Computed values

With LDA, we obtain for tetragonal Ga2SbAs [P-4m2] (+1.5% isotropic strain within the (100) plane) a volume per atom of 25.4 Å³ per atom.